Calculations on zirconium silicate (I41/amd) with HSE06@PBE yield a computed bandgap energy of 7.00 eV. As measured, ZrSiO4 (I41/amd) has a band gap of 6.5 eV (body-centred tetragonal, approximate).
Calculations on the (100) facet of matlockite-type BaFI (P4/nmm) (film thickness 9.2 Å) with GGA-PBEsol yield a surface energy σ of 0.36 J/m^2.